Simulation summary

formula & case & functional & remark & result \\
\hline
gaseous N2H4 & name: hydrazine & r2SCAN-D4//ωB97X-D3(BJ) & - & adiabatic ionisation energy 7.67 eV \\
gaseous AlCl2(NC4H8) & name: dichloro(pyrrolidino)aluminium & r2SCAN-D4//ωB97X-D3(BJ) & not checked against measurements & adiabatic ionisation energy 7.84 eV; EA (adiabatic) 0.85 eV; E(neutral) − E(anion) at the anion's equilibrium geometry 1.89 eV \\
gaseous [MgBr2]2 & name: magnesium dibromide dimer & ωB97M-V//ωB97X-D3(BJ) & not checked against measurements & adiabatic ionisation energy 9.63 eV; electron affinity at the fixed neutral geometry 0.61 eV; AEA (anion rearranges) 1.73 eV; vertical detachment energy of the rearranged negative ion 2.62 eV \\
gaseous ScEt2 & name: diethylscandium & ωB97M-V//ωB97X-D3(BJ) & not checked against measurements & ionization energy (adiabatic, cation rearranged) 5.25 eV \\
gaseous LaCl2Br & name: bromodichlorolanthanum & CCSD(T)//ωB97X-D3(BJ) & not checked against measurements & adiabatic ionisation energy 9.83 eV; electron affinity at the fixed neutral geometry 1.46 eV; EA (adiabatic) 1.55 eV; E(neutral) − E(anion) at the anion's equilibrium geometry 1.67 eV \\
gaseous SiCl & name: chlorosilylidyne radical & PBE0-D3(BJ)//ωB97X-D3(BJ) & - & adiabatic ionisation energy 7.45 eV \\
gaseous CdBr2 & name: cadmium dibromide & CCSD(T)//ωB97X-D3(BJ) & not checked against measurements & adiabatic ionisation energy 10.51 eV; electron affinity at the fixed neutral geometry 0.73 eV; EA (adiabatic) 1.58 eV; E(neutral) − E(anion) at the anion's equilibrium geometry 2.60 eV \\
gaseous AlBrI & name: bromoiodoaluminium & r2SCAN-D4//ωB97X-D3(BJ) & - & adiabatic ionisation energy 7.48 eV \\
gaseous SiBr2I2 & name: dibromodiiodosilane & B2GP-PLYP-D3(BJ)//ωB97X-D3(BJ) & not checked against measurements & ionization energy (adiabatic, cation rearranged) 9.25 eV; electron affinity at the fixed neutral geometry 0.51 eV; EA (adiabatic) 1.58 eV; E(neutral) − E(anion) at the anion's equilibrium geometry 2.68 eV \\
gaseous LaCl2(AsH3) & name: (arsine)dichlorolanthanum & ωB97M-V//ωB97X-D3(BJ) & not checked against measurements & adiabatic ionisation energy 5.25 eV \\
gaseous RuCl2(CO)2 & name: dicarbonyldichlororuthenium & B2GP-PLYP-D3(BJ)//ωB97X-D3(BJ) & not checked against measurements; a ground state's spin is unsure & adiabatic ionisation energy 9.41 eV \\
gaseous GeO2 & name: germanium dioxide & B2GP-PLYP-D3(BJ)//ωB97X-D3(BJ) & not checked against measurements & adiabatic ionisation energy 11.98 eV; electron affinity at the fixed neutral geometry 1.13 eV; EA (adiabatic) 2.02 eV; E(neutral) − E(anion) at the anion's equilibrium geometry 2.86 eV \\